{"compound": "SrFe3O5", "space_group": "Cmcm", "method": "r2SCAN+U", "maximum local magnetic moment [μ_B]": 3.87, "spontaneous magnetization [T]": 0.00, "energy of the lowest non-ferromagnetic order relative to the ferromagnetic state [meV per magnetic atom]": -105}
{"compound": "La₂ZrN₂S₂", "space_group": "No. 139", "method": "hybrid DFT (HSE06)", "calculated VBM–CBM gap [eV]": 1.63}